[r²SCAN] ordered PbSe0.2Te0.8 (No. 160): directionally averaged hole effective mass (harmonic mean) = 0.556 m_e
[GW (G₀W₀@r²SCAN)] CdGaAsS (No. 160): calculated E_gap = 1.56 eV
[DD-RSH-CAM+SOC] Rb2TeSOF4 (No. 8): calculated minimum direct band gap = 5.930 eV
[r²SCAN] NbNi3 (Pmmn), -1% uniaxial strain along [010]: density of states within about 0.2 eV of the Fermi energy = 0.616 states/eV per atom, energy difference ΔE with respect to the unstrained lattice = 1.168 meV atom⁻¹, uniaxial stress (tension positive) = -3.177 GPa
[r²SCAN] Ba2LuVO6 (Fm-3m): crystallographic density Dx = 7.200 g/cm^3, mean NN distance = 2.128 Å, a = 8.195 Å, average distance from the Lu site to its 6 nearest neighbors = 2.201 Å
[HSE06] Ca2MnSeO6 (No. 87) (remark: not the ground state): maximum local spin moment = 2.897 μ_B
[r²SCAN] Na2Li2CaP2 (No. 166): calculated minimum direct band gap = 1.904 eV
[r²SCAN] Al3BP3As (No. 25), -1% equibiaxial strain in (001): maximum first-shell B–neighbour separation r_max = 2.135 Å, strain perpendicular to the (001) plane = 0.781 %